Simulation summary

Q: What does optB88-vdW on rev-vdW-DF2 geometries give for an ordered monolayer of the thiol C18H38S (R-SH → RS* + ½ H2, R = octadecyl) on bare (110)-oriented tungsten surface (4.72 molecules/nm², 1 per cell) (remark: not checked against measurements)?
A: The ΔE_rxn per molecule (vs uncoated surface + gas, negative if favourable) is -4.37 eV.

Q: What does r2SCAN+rVV10 on rev-vdW-DF2 geometries give for an ordered monolayer of the carboxylic acid C7H5F9O2 (R-COOH → RCOO* + ½ H2, R = 1H,1H,2H,2H-perfluorohexyl) on adsorbate-free RuAl(110) (2.66 molecules/nm², 1 per cell) (remark: not checked against measurements; r2SCAN+rVV10's magnetism here may be an artefact)?
A: The ΔE_rxn per molecule (vs uncoated surface + gas, negative if favourable) is -1.72 eV and the work function Φ of the uncoated substrate is 4.81 eV.

Q: What does BEEF-vdW on rev-vdW-DF2 geometries give for an ordered monolayer of the amine C10H6F17N (R-NH2 → RNH2*, R = 1H,1H,2H,2H-perfluorodecyl) on bare Al(111) (3.63 molecules per nm², 1 per cell) (remark: not checked against measurements; a thicker slab binds a little more weakly)?
A: The ΔE_rxn per molecule (vs uncoated surface + gas, negative if favourable) is -1.39 eV.

Task: estimate the optB88-vdW on rev-vdW-DF2 geometries result for an ordered monolayer of the thiol C4H10S (R-SH → RS* + H*, R = butyl, H* on a surface anion) on adsorbate-free GaN(10-10) (2.43 molecules/nm², 2 per cell) (remark: not checked against measurements).
Answer: ΔE_rxn per molecule (vs uncoated surface + gas, negative if favourable) -3.19 eV

Task: estimate the r2SCAN+rVV10 on rev-vdW-DF2 geometries result for an ordered monolayer of the carboxylic acid C5H10O2 (R-COOH → RCOO* + H*, R = butyl, H* on a surface anion) on bare wurtzite ZnO(10-10) (2.98 molecules per nm², 1 per cell) (remark: not checked against measurements).
Answer: ΔE_rxn per molecule (vs uncoated surface + gas, negative if favourable) -2.83 eV

Q: What does optB88-vdW on rev-vdW-DF2 geometries give for an ordered monolayer of the alkyne C6H10 (Si-H* + R-C≡CH → Si-CH=CHR*, R = butyl) on H-passivated Si(110) surface with one H per top-layer Si (4.79 molecules/nm², 2 per cell) (remark: not checked against measurements)?
A: The ΔE_rxn per molecule (vs uncoated surface + gas, negative if favourable) is -2.38 eV.

Q: What does r2SCAN+rVV10 on rev-vdW-DF2 geometries give for an ordered monolayer of the phosphonic acid C18H39O3P (R-PO(OH)2 → RPO3* + H2, R = octadecyl) on bare (111)-oriented nickel surface (4.81 molecules/nm², 1 per cell) (remark: not checked against measurements)?
A: The ΔE_rxn per molecule (vs uncoated surface + gas, negative if favourable) is -2.81 eV and the work function Φ of the uncoated substrate is 5.00 eV.

Q: What does rev-vdW-DF2 give for an ordered monolayer of the silanetriol C8H20O3Si (O-H* + R-Si(OH)3 → O-Si(OH)2R* + H2O, R = octyl) on hydroxylated monoclinic ZrO2(-111), with 4.5 bridging OH per nm² (2.25 molecules per nm², 1 per cell) (remark: not checked against measurements; the silanes aren't cross-linked; protons moved, so the layer isn't quite the equation's product; includes a rearrangement of the surface)?
A: The ΔE_rxn per molecule (vs uncoated surface + gas, negative if favourable) is -2.00 eV and the grafting energy per unit area from the vapour onto the ungrafted surface (negative = favourable) is -4.5 eV/nm².

Q: What does optB88-vdW on rev-vdW-DF2 geometries give for an ordered monolayer of the phosphonic acid C12H11O3P (R-PO(OH)2 → RPO3H* + ½ H2, R = biphenyl-4-yl) on bare (0001)-oriented cobalt surface (4.76 molecules/nm², 2 per cell) (remark: not checked against measurements)?
A: The ΔE_rxn per molecule (vs uncoated surface + gas, negative if favourable) is -2.58 eV.

Task: estimate the optB88-vdW on rev-vdW-DF2 geometries result for an ordered monolayer of the thiol C6HF5S (R-SH → RS* + ½ H2, R = pentafluorophenyl) on bare (111)-oriented silver surface (3.47 molecules/nm², 2 per cell) (remark: not checked against measurements; without the metal adatoms that real thiolates bind).
Answer: ΔE_rxn per molecule (vs uncoated surface + gas, negative if favourable) -1.22 eV

Q: What does rev-vdW-DF2 give for an ordered monolayer of the phosphonic acid C12H27O3P (R-PO(OH)2 → RPO3* + H2, R = dodecyl) on bare (111)-oriented iridium surface (5.24 molecules/nm², 1 per cell) (remark: not checked against measurements; a thicker slab probably binds a little more strongly)?
A: The ΔE_rxn per molecule (vs uncoated surface + gas, negative if favourable) is -1.78 eV and the grafting energy per unit area from the vapour onto the ungrafted surface (negative = favourable) is -9.3 eV/nm².

Task: estimate the optB88-vdW on rev-vdW-DF2 geometries result for an ordered monolayer of the silanetriol C11H27NO3Si (O-H* + R-Si(OH)3 → O-Si(OH)2R* + H2O, R = 11-aminoundecyl) on hydroxylated α-Al2O3(0001), with 15.3 bridging OH per nm² (5.11 molecules per nm², 1 per cell) (remark: not checked against measurements; the silanes aren't cross-linked).
Answer: ΔE_rxn per molecule (vs uncoated surface + gas, negative if favourable) -1.36 eV

Task: estimate the r2SCAN+rVV10 on rev-vdW-DF2 geometries result for an ordered monolayer of the thiol C11H22S (R-SH → RS* + H*, R = undec-10-enyl, H* on a surface anion) on bare rutile SnO2(110) (3.11 molecules per nm², 2 per cell) (remark: not checked against measurements; sensitive to the slab's thickness).
Answer: ΔE_rxn per molecule (vs uncoated surface + gas, negative if favourable) -2.85 eV

Task: estimate the optB88-vdW on rev-vdW-DF2 geometries result for an ordered monolayer of the carboxylic acid C13H10O2 (R-COOH → RCOO* + H*, R = biphenyl-4-yl, H* on a surface anion) on bare TiO2(110) in the rutile structure (3.49 molecules/nm², 2 per cell) (remark: not checked against measurements; sensitive to the slab's thickness).
Answer: ΔE_rxn per molecule (vs uncoated surface + gas, negative if favourable) -2.51 eV

Q: What does rev-vdW-DF2 give for an ordered monolayer of the amine C4H11N (R-NH2 → RNH2*, R = butyl) on bare (110)-oriented tantalum surface (3.72 molecules/nm², 2 per cell) (remark: not checked against measurements)?
A: The ΔE_rxn per molecule (vs uncoated surface + gas, negative if favourable) is -1.27 eV, the grafting energy per unit area from the vapour onto the ungrafted surface (negative = favourable) is -4.7 eV/nm² and the work function Φ of the uncoated substrate is 4.99 eV.

Task: estimate the BEEF-vdW on rev-vdW-DF2 geometries result for an ordered monolayer of the phosphonic acid C11H25O4P (R-PO(OH)2 → RPO3H* + ½ H2, R = 11-hydroxyundecyl) on bare Au(111) (3.43 molecules per nm², 1 per cell) (remark: not checked against measurements; without the herringbone reconstruction).
Answer: ΔE_rxn per molecule (vs uncoated surface + gas, negative if favourable) -0.76 eV and work function Φ of the uncoated substrate 5.35 eV